compound & symmetry & system & theory & result & lab value \\
\hline
rhombohedral Sc$_{4}$P$_{3}$ & R-3m & (01-18) surface & r²SCAN & surface energy per unit area 0.87 J/m2 & - \\
β-Y$_{2}$Si$_{2}$O$_{7}$ & C2/m & - & r²SCAN & mass per unit volume 4.00 g/cm³; E$_{compound}$ − E$_{competing}$ phases -23 meV atom⁻¹; E$_{coh}$ 6.89 eV/atom & density 4.02 g/cm³ (β, theoretical (X-ray) density) \\
hexagonal ZrPtGa & P-62m & (11-21) surface, different surface termination & r²SCAN & surface energy per unit area 1.75 J/m2 & - \\
monoclinic CsCu$_{2}$Sb & C2/m & - & r2SCAN+rVV10 & formation energy from the elements -0.15 eV/atom & - \\
monoclinic AgInSi$_{2}$O$_{6}$ & C2/c & - & HSE06 & net magnetic moment μ 0.00 μB per atom & - \\
tetragonal Mg$_{6}$NiFeO$_{8}$ & I4/mmm & - & r2SCANh & volume per atom 9.3 Å^3/atom & - \\
orthorhombic ZnO$_{2}$ & Pnnm & - & r²SCAN & formation energy from the elements -0.87 eV/atom & ZnO2 (Pa-3): formation enthalpy -300 kJ/mol \\
trigonal CsTi$_{9}$B$_{12}$Sb$_{6}$ & P-31m & - & r²SCAN & mass per unit volume 5.33 g/cm³; E$_{compound}$ − E$_{competing}$ phases 78 meV atom⁻¹; E$_{coh}$ 5.54 eV/atom; DOS at E$_{F}$ 0.40 per eV per atom & - \\
olivine-type Mg$_{2}$GeSe$_{4}$ & - & - & derived from HSE06, and from the study of doping limits (r2SCAN, against HSE06's band edges) & width of the Fermi-level window between the doping limits 1.94 eV & - \\
L21 Ru$_{2}$TiSi & - & - & r2SCANh & net magnetic moment μ 0.00 μB per atom & - \\
tetragonal Y$_{3}$ZrPt$_{12}$ & P4/mmm & - & r²SCAN & volume per atom 16.9 Å^3/atom & - \\
Mg8MoCd8Sn15As32 & P-4 & - & r2SCAN+rVV10 & mass per unit volume 5.07 g/cm³; E$_{compound}$ − E$_{competing}$ phases 32 meV atom⁻¹; E$_{coh}$ 3.10 eV/atom & - \\